First-principles data

The (C_N–Mg_Al) defect complex in 2H-AlN (charge +1, spin 1/2, about C1 symmetry, nucleus: Al with 4 N at 1.87 to 1.99 Å, 3.0 Å from the atom with the most spin) was studied in DD-PBE0 on HSE06 geometries (remark: this charge is never the stable one; the isotropic part lacks core polarization), where its ²⁷Al Fermi contact coupling A_iso equals 25.0 MHz and its ²⁷Al anisotropic hyperfine constant b (A∥ = a + 2b) equals 2.65 MHz.